First-principles data

the (001) rock-salt hafnium(III) nitride surface (space group Fm3̄m) (15.9 Å film) was studied in PBE, where its theoretical band gap equals 0.00 eV. Experimentally, bulk HfN (Fm-3m) has a band gap of 0 eV (a metal, no gap).